We ran PBEsol on HSE06 geometries on the Sc-F pair (Sc_Hf–F_O) in ferroelectric orthorhombic hafnium(IV) oxide (defect charge -1, S = 1/2, O position (3 × Hf, d_avg = 2.10 Å), ~C1 point symmetry) (remark: this charge is never the stable one; the electron may be partly the host's own) and found that its N↑ − N↓ summed over all F atoms is 0.07 electrons, its N↑ − N↓ summed over all Hf atoms is 0.60 electrons, its N↑ − N↓ summed over all O atoms is 0.32 electrons and its N↑ − N↓ summed over all Sc atoms is 0.01 electrons.
We ran hybrid DFT (HSE06) on the La-F pair (La_Zr–F_O) in zircon (ZrSiO4) (net charge -1, electron spin 1/2, roughly Cs local symmetry) (remark: this charge is never the stable one) and found that its N↑ − N↓ summed over all F atoms is 0.03 electrons, its N↑ − N↓ summed over all La atoms is 0.00 electrons, its N↑ − N↓ summed over all O atoms is 0.19 electrons, its N↑ − N↓ summed over all Si atoms is 0.02 electrons and its N↑ − N↓ summed over all Zr atoms is 0.76 electrons.
We ran r²SCAN on HSE06 geometries on the F-Mo pair (F_i–Mo_In) in cubic diindium trioxide (defect charge +1, S = 1/2, In position (6 × O, d_avg = 2.19 Å), ~C1 point symmetry) and found that its N↑ − N↓ summed over all F atoms is 0.02 electrons, its N↑ − N↓ summed over all In atoms is 0.04 electrons, its N↑ − N↓ summed over all Mo atoms is 0.81 electrons and its N↑ − N↓ summed over all O atoms is 0.13 electrons.
We ran PBEsol on HSE06 geometries on the Li-F pair (Li_Ga–F_N) in hexagonal gallium mononitride (net charge +1, electron spin 1/2, roughly Cs local symmetry) and found that its N↑ − N↓ summed over all F atoms is 0.00 electrons, its N↑ − N↓ summed over all Ga atoms is 0.00 electrons, its N↑ − N↓ summed over all Li atoms is 0.02 electrons and its N↑ − N↓ summed over all N atoms is 0.97 electrons.
When Te on Si's site next to interstitial F in diamond cubic Si (Fd-3m) (charge 0, spin 1/2, about C3v symmetry) is calculated with DD-PBE0 on HSE06 geometries (remark: the cell is far too small for this state; sensitive to the k-mesh), the N↑ − N↓ summed over all F atoms is 0.00 electrons, the N↑ − N↓ summed over all Si atoms is 0.96 electrons and the N↑ − N↓ summed over all Te atoms is 0.03 electrons.